NV⁻ center with one Ge atom at a side site in diamond containing 0.7% ¹³C under (−1, −1, 0)% strain
functional: PBE (216 sites) and PyCCE
number of nuclear memories per center: 0.223
spin dephasing time T2*: 2.52 µs
Hahn-echo coherence time T2: 1.37 ms

NV⁻ centre (side: Sn, back: Sn) in (+1.2, +0.6, 0)%-strained β-SiC with isotope fractions f(¹³C) = 4.9% and f(²⁹Si) = 2.5%
functional: r²SCAN hyperfine tensors
number of nuclear memories per center: 0.913